## Zn4Si3GeO12 in R3
LC-ωPBE results
remark: doubtful: it includes the strain energy of another functional's geometry
mixing energy relative to ZnGeO3 and ZnSiO3 in the R3c structure: 5.584 meV atom⁻¹